## product complex (PC) of the gas-phase protolysis reaction Hf(N(CH$_3$)$_2$)4 + HCOOH → Hf(N(CH$_3$)$_2$)3(HCOO) + HN(CH$_3$)$_2$, singlet
ωB97X-D3(BJ) results
d(H–N) for the bond formed by the reaction: 1.02 angstrom
hydrogen-nitrogen bond order from Mayer analysis for the bond that the reaction forms: 0.94